Calculated properties

interstitial H in non-crystalline In-W oxide of metal ratio In:W = 14:1, structure 3, 156 atoms per cell, E_F = E_C, μ = ½E(H2) by HSE06 (relaxed in HSE06) (remark: a learned potential made the glass; the activation energy is too high, to judge by measurements on In-Ga-Zn oxides) → ΔE_f(min) + ΔE_m(long-range) for charge state +1 -0.19 eV
monoclinic ZrO2 (No. 14), N–Cl complex (NO–ClO), charge -1, spin 1/2, on the O site with 4 Zr at a mean 2.21 Å and the O site with 3 Zr at a mean 2.09 Å, about C1 symmetry, nucleus: Zr with 6 O at 2.10 to 2.28 Å and 1 Cl at 2.42 Å, with the most spin by PBEsol on HSE06 geometries → site spin magnetisation (Voronoi-cell integration) 0.295 electrons
Mo3Al (Pm-3n), dissolved Ta, rich limits set by the pure elements or spontaneous vacancies, ignoring other compounds by r²SCAN (remark: this method missed its lab check; this route is in doubt) → equilibrium activation energy for diffusion by the Mo vacancy mechanism, relative to its most stable site (Mo-rich limit) 6.91 eV, Al-rich equilibrium activation enthalpy of diffusion via V_Mo, with its most stable site as the zero of energy 6.57 eV
Si(100)-(2×1), with one H on each dimer atom, reaction Si-H* + SiH3Me → Si-SiH2Me* + H2 (ligand exchange on a hydrogen-ended surface), 1.18 nm² cell by transition-state theory on r²SCAN+rVV10 (remark: not checked against measurements; a lower path may exist) → decadic logarithm of the unimolecular rate constant (s⁻¹) for reaction of the adsorbed complex at 300 °C -9.2, decadic logarithm of the unimolecular rate constant (s⁻¹) for reaction of the adsorbed complex at 400 °C -6.2
gaseous POF2, name: difluorooxophosphorus by G0W0@ωB97X-D3(BJ)//ωB97X-D3(BJ) (remark: not checked against measurements) → electron binding energy of occupied level 1, numbered downward from the highest with degenerate levels taken together 11.6 eV, electron binding energy of occupied level 2, numbered downward from the highest with degenerate levels taken together 13.4 eV, electron binding energy of occupied level 3, numbered downward from the highest with degenerate levels taken together 13.4 eV, electron binding energy of occupied level 4, numbered downward from the highest with degenerate levels taken together 14.2 eV, electron binding energy of occupied level 5, numbered downward from the highest with degenerate levels taken together 15.6 eV, electron binding energy of occupied level 6, numbered downward from the highest with degenerate levels taken together 16.4 eV
amorphous indium gallium zinc oxide with an atomic ratio of In:Ga:Zn = 1:1:4, Ga atom (bonded to 4 O; 3.56 Å from the defect) at an O vacancy holding one H (charge +1; as H on metal; the missing O was bonded to 1 In and 3 Zn; nearest metals Zn at 1.8 Å, Zn at 1.8 Å, Zn at 2.0 Å, In at 2.4 Å and Ga at 3.6 Å) by r²SCAN (remark: such values missed their lab check; a learned potential made the glass; the sign means little, as η is near 1) → ⁷¹Ga NMR quadrupolar coupling parameter C_Q 10.0 MHz, EFG asymmetry parameter η 0.92
amorphous InGaZnO4 of low density (5.24 g/cm³), O atom (neighbours In at 2.11 Å (which has 6 O), In at 2.16 Å (5 O), In at 2.17 Å (6 O), In at 2.37 Å (6 O)), defect-free, quenched sample 8, 1 eV broadening, energy scale calibrated to ZnO's measured peak by r²SCAN with half a core hole (remark: such values missed their lab check; a learned potential made the glass) → E_onset (O K-edge, σ = 0.25 Mb) 531.35 eV, O K-edge absorption centroid position in the 528–548 eV window 538.36 eV, O K-edge XANES peak energy (peak 1 of 3) 533.6 eV, photon energy of O K-edge absorption peak 2 of 3 539.5 eV, O K-edge absorption peak energy (3rd of 3 peaks) 545.6 eV
HfC (No. 225), Cl in an interstitial position (Cl_i), Cl on the C site with the host atom pushed off it, p(HCl) = p(H2) = 1 bar, assuming no compound formation by r²SCAN+rVV10 on rescaled r²SCAN geometries (remark: not checked against measurements) → log10 of the equilibrium concentration of dissolved Cl in atoms per host atom at 100 °C -72.6, log10 of the equilibrium concentration of dissolved Cl in atoms per host atom at 400 °C -42.1, log10 of the equilibrium concentration of dissolved Cl in atoms per host atom at 800 °C -27.8
polar Pca2₁ phase of ZrO2 with 6.25 cat.% Mg and 6.25 cat.% W, unstressed, disorder represented by a single Zr28Mg2W2O64 quasirandom cell by r²SCAN (remark: not checked against measurements) → ⟨ε_∞⟩ 5.05
gas-phase reaction AlH(CH3)2 + CH3CH(CH3)OH → AlH(CH3CH(CH3)O)(CH3) + CH4 by ωB97M-V//ωB97X-D3(BJ) → molar reaction enthalpy Δ_rH at T = 298 K -145.9 kJ/mol, Gibbs free energy of reaction at 100 °C and 1 bar -129.9 kJ/mol, Gibbs free energy of reaction at 200 °C and 1 bar -125.0 kJ/mol, Gibbs free energy of reaction at 300 °C and 1 bar -119.8 kJ/mol, Gibbs free energy of reaction at 400 °C and 1 bar -114.5 kJ/mol
substitutional As at a Si dangling-bond site with two C and one N back bonds near the nitrided SiO2/4H-SiC(11-20) interface, 0.7 Å into the 4H-SiC from interface 2 by HSE (remark: one site in one model; not checked against measurements) → passivation reaction energy (negative if exothermic) exchanging atoms with grey As and Si (Fermi level at mid-gap of 4H-SiC) 0.28 eV
N substituting for O near the a-Al2O3/a-InGaZn4O7 interface, 2.2 Å from interface 1 in a-InGaZn4O7, coordinated by 4 Zn by HSE (remark: one site in one model; this method missed its lab check) → isotropic HFCC (14N) of the atom with the largest spin population, charge state +1 20.4 MHz